Simulation summary

BaSr₂CaSe₂S₂ in P2/m, no. 10 by PBEsol (remark: doubtful) -> electron effective mass m* 0.39 mₑ
LaFeSi₃ in I4mm, no. 107 by LAK -> electronic density of states near the Fermi level (within about 0.2 eV) 0.474 states/eV per atom
Ga₃Sb₃Te₄Se₂ in P1̄, no. 2 by N12 -> average volume per atom 27.2 Å3/atom
SrB₂SiS₆ in P1, no. 1 by WC (remark: doubtful: it includes the strain energy of another functional's geometry) -> ΔE_f -0.91 eV per atom
MgB2GeO6 in R-3, +3% biaxial strain in the (11-20) plane by PBEsol (remark: without LO-TO splitting) -> highest phonon wavenumber at q = 0 (without LO–TO splitting) 1224 1/cm
ZnNbF6 in P312, at 5 GPa by r²SCAN -> lowest zone-center optical phonon frequency (negative if imaginary) 103.3 1/cm
Sc₅FeSe₆ in P3̄1m, no. 162 by HSE06 (remark: not the ground state) -> average volume per atom 20.2 Å3/atom
Mg₂Ni₃PdAl₂ in I4mm, no. 107 by PBEsol -> ΔE_f -0.51 eV per atom
Mn2OsSn in F-43m by LDA (remark: doubtful) -> ΔE_f 0.25 eV per atom
Ta₂NbWGe₂Si₆ in I4mm, no. 107 by r²SCAN -> electronic density of states near the Fermi level (within about 0.4 eV) 0.255 states/eV per atom, frequency of the highest optical mode at Γ in the computed cell 364.0 1/cm
ReWS₃Se in P3m1, no. 156 by HSE06+D3(BJ) -> lowest zone-center optical phonon frequency (negative if imaginary) 31.87 1/cm
Cs₃AuSeS in R3c, no. 161 by LDA -> electron effective mass m* 0.42 mₑ
SnPb₃CGe₃ in P3m1, no. 156 by r²SCAN -> ΔE_f 0.62 eV per atom
Hg₅S₃SeTe in R3m, no. 160, on the lattice of Cd5S3SeTe by MACE-MPA-0 (machine-learned potential) -> lowest zone-center optical phonon frequency (negative if imaginary) 15.77 1/cm
rock-salt TiC in Fm-3m, +1.5% uniaxial strain along [110] by PET-OMat-S (machine-learned potential) -> E(ε) − E(0) 2.634 meV/atom, longitudinal stress in uniaxial tension (+) or compression (−) 5.507 GPa
Cu₈Ag in I4/mmm, no. 139 by PBEsol+SOC -> electronic density of states near the Fermi level (within about 0.2 eV) 0.303 states/eV per atom
full-Heusler Co₂FeAl, -0.75% uniaxial strain along [111] by LDA -> net magnetic moment μ 1.21 μB per atom [experiment: unstrained Co2FeAl (Heusler, Fm-3m): saturation moment per atom = 1.3 μB]
CaTlInBr₄ in Cm, no. 8 by DD-r2SCANH -> calculated bandgap energy 4.84 eV
YHfAs in P4/nmm, no. 129 by HSE06 -> calculated bandgap energy 0.00 eV
BaPdSiGe₂ in I4mm, no. 107, +1% biaxial strain in the (100) plane by MS0 -> electronic density of states near the Fermi level (within about 0.2 eV) 0.372 states/eV per atom, E(ε) − E(0) 1.779 meV/atom, average in-plane stress (tensile positive) 1.363 GPa
NbVAl₆ in P4/mmm, no. 123 by PBEsol -> compression modulus 130 GPa
SnGeAs2 in I-42d by WC (remark: doubtful: the cell is unstable against strain in DFT) -> stiffness matrix element C11 103.1 GPa, stiffness matrix element C12 62.45 GPa, stiffness matrix element C13 35.01 GPa, stiffness matrix element C33 29.26 GPa, stiffness matrix element C44 11.56 GPa
SrCuSi in P6₃/mmc, no. 194 by PET-OMat-S (machine-learned potential) -> ΔE_f -0.33 eV per atom
CdHg₂ZnTe₄ in R3m, no. 160 by PBEsol (remark: without LO-TO splitting) -> highest phonon wavenumber at q = 0 (without LO–TO splitting) 179 1/cm
CuHg₂AlTe₄ in I4̄, no. 82 by PET-MAD-S 1.6 (machine-learned potential) (remark: without LO-TO splitting) -> highest phonon wavenumber at q = 0 (without LO–TO splitting) 302 1/cm
Ba₂ScVO₆ in Fm3̄m, no. 225 by mBJ -> electron effective mass m* 1.29 mₑ
NbZn₂Ga in P4/mmm, no. 123, -2.25% uniaxial strain along [100], other dimensions held by LDA -> electronic density of states near the Fermi level (within about 0.2 eV) 0.214 states/eV per atom, average v_F 7.415 10⁵ m/s
Ti₂WNi in Fm3̄m, no. 225, +0.5% uniaxial strain along [001] by LDA (VWN) -> electronic density of states near the Fermi level (within about 0.2 eV) 0.516 states/eV per atom, average v_F 3.049 10⁵ m/s
TaRhRu in P6₃/mmc, no. 194 by PET-OMat-S (machine-learned potential) -> average volume per atom 15.4 Å3/atom
Mg₂LaZn₃ in P6/mmm, no. 191 by PET-OMat-S (machine-learned potential) -> G_VRH 32.32 GPa, Hill-averaged Young's modulus 80.59 GPa, stiffness matrix element C11 90.23 GPa, stiffness matrix element C12 34.88 GPa, stiffness matrix element C13 31.16 GPa, stiffness matrix element C33 103.0 GPa
ilmenite-type ZnGeO3 in R-3, +2.4% biaxial strain in the (0001) plane by PBEsol (remark: without LO-TO splitting) -> highest phonon wavenumber at q = 0 (without LO–TO splitting) 649 1/cm
CdCN₂ in R3̄m, no. 166, +3% biaxial strain in the (11-20) plane, other dimensions held by HSE06 -> calculated bandgap energy 3.37 eV